Calculated properties

Mg₄Hf₄Cu₃AgIn₄ (P4̄3m)
functional: BEEF-vdW
remark: doubtful
average DOS within approximately ±0.4 eV of the Fermi level: 0.447 states/eV per atom

Sr2MgIn7 (P-4m2)
functional: BEEF-vdW
average DOS within approximately ±0.4 eV of the Fermi level: 0.330 states/eV per atom

Hf₄PtPd (P4/mmm)
functional: mTASK
average DOS within approximately ±0.4 eV of the Fermi level: 0.514 states/eV per atom

NiCu₂In (P4/mmm), neutral Cu antisite on the Ni site, cell size N_atoms = 32
functional: PBEsol
average DOS within approximately ±0.4 eV of the Fermi level: 0.440 states/eV per atom

IrAlO₄ (Cmmm)
functional: PBEsol
average DOS within approximately ±0.4 eV of the Fermi level: 0.449 states/eV per atom
G_VRH: 119.3 GPa
VRH Young's modulus: 307.2 GPa
isotropic Poisson ratio (VRH): 0.287
isotropic aggregate V_P: 7.079 km s⁻¹
transverse sound velocity v_t of the polycrystalline aggregate: 3.867 km s⁻¹

NiIn₅ (I4/mcm), neutral vacancy on the Ni sublattice, cell size N_atoms = 24
functional: r2SCAN+rVV10
average DOS within approximately ±0.4 eV of the Fermi level: 0.354 states/eV per atom

TaRh₂Ga (P4/mmm), neutral vacancy on the Rh sublattice, cell size N_atoms = 32
functional: r2SCAN+SOC
average DOS within approximately ±0.4 eV of the Fermi level: 0.485 states/eV per atom

Nb₂Mo₃S₇Se₃ (Cm), neutral S antisite on the Mo site (next to 4 S and 2 Se), cell size N_atoms = 45
functional: r2SCAN+D3(BJ)
average DOS within approximately ±0.4 eV of the Fermi level: 0.347 states/eV per atom

Ti₅Cu₃Al₂ (P3m1), neutral Al antisite on the Ti site (site 2 of 5), cell size N_atoms = 40
functional: r²SCAN
average DOS within approximately ±0.4 eV of the Fermi level: 0.730 states/eV per atom

MnNi₆Sb (P6̄m2), substitutional Mg impurity at the Mn site, Mg doping level: 16.7%
functional: N12
remark: not the ground state
average DOS within approximately ±0.4 eV of the Fermi level: 1.093 states/eV per atom
spin polarization ratio near the Fermi energy: 4.84 %
M_tot per cell: 22 Bohr magnetons
max. atomic spin moment m_s: 3.317 Bohr magnetons

Ta₂CrS₆ (C2/m), neutral vacancy on the Ta sublattice, cell size N_atoms = 36
functional: rVV10
remark: doubtful: the average over energy may be far from the value at the Fermi level itself, and can even change the other way
average DOS within approximately ±0.4 eV of the Fermi level: 0.223 states/eV per atom
spin polarization ratio near the Fermi energy: 42.20 %

Fe₃Pd₅ (Cmmm), neutral Pd antisite on the Fe site (next to 2 Fe and 10 Pd), cell size N_atoms = 32
functional: r²SCAN
average DOS within approximately ±0.4 eV of the Fermi level: 0.682 states/eV per atom
spin polarization ratio near the Fermi energy: -60.34 %
M_tot per cell: 43.13 Bohr magnetons
max. atomic spin moment m_s: 3.489 Bohr magnetons

Sc₄AuGa₃ (P4/mmm), neutral Au antisite on the Ga site (site 1 of 2), cell size N_atoms = 32
functional: HSE06
average DOS within approximately ±0.4 eV of the Fermi level: 0.401 states/eV per atom

Ta₄NbMo₂C₇ (Cm), neutral Mo antisite on the Ta site (site 3 of 4), cell size N_atoms = 42
functional: r²SCAN
average DOS within approximately ±0.4 eV of the Fermi level: 0.354 states/eV per atom

BaLaBi (I4/mmm)
functional: r²SCAN
average DOS within approximately ±0.4 eV of the Fermi level: 1.074 states/eV per atom

GaAlNP (P4̄m2), substitutional Pb impurity at the Al site, 1 of 8 replaced
functional: PBEsol
average DOS within approximately ±0.4 eV of the Fermi level: 0.078 states/eV per atom

CaAuF₄ (I4/mcm), neutral vacancy on the Au sublattice, cell size N_atoms = 24
functional: HSE03
remark: doubtful: the average over energy may be far from the value at the Fermi level itself, and can even change the other way
average DOS within approximately ±0.4 eV of the Fermi level: 0.301 states/eV per atom

Zr₆RuBi₂ (P31m), substitutional Nb impurity at the Zr site (14-fold site), 1 of 18 replaced
functional: r²SCAN
average DOS within approximately ±0.4 eV of the Fermi level: 0.825 states/eV per atom

Mg2Rh6C (Fm-3m), B substituting for C, 1 in 4
functional: AM05
average DOS within approximately ±0.4 eV of the Fermi level: 0.796 states/eV per atom

Y₃Ag₃Si₂Ge (P31m), substitutional Sb impurity at the Si site, 1 of 6 replaced
functional: r²SCAN
average DOS within approximately ±0.4 eV of the Fermi level: 0.195 states/eV per atom

PtNi₃ (Cmmm), neutral vacancy on the Ni sublattice (site 2 of 3), cell size N_atoms = 32
functional: PBEsol
average DOS within approximately ±0.4 eV of the Fermi level: 1.511 states/eV per atom
spin polarization ratio near the Fermi energy: -50.12 %
M_tot per cell: 18.33 Bohr magnetons
max. atomic spin moment m_s: 0.736 Bohr magnetons

Mg₃AlB₈ (P6/mmm)
functional: PBEsol
average DOS within approximately ±0.4 eV of the Fermi level: 0.190 states/eV per atom

Nb₁₂MoAl₃ (Pmmm), neutral vacancy on the Nb sublattice (site 1 of 5), cell size N_atoms = 32
functional: r2SCAN+D3(BJ)-ATM
average DOS within approximately ±0.4 eV of the Fermi level: 0.979 states/eV per atom

AuAg₁₂Sn₃ (Amm2), neutral vacancy on the Ag sublattice (site 4 of 7), cell size N_atoms = 32
functional: r2SCAN+SOC
average DOS within approximately ±0.4 eV of the Fermi level: 0.287 states/eV per atom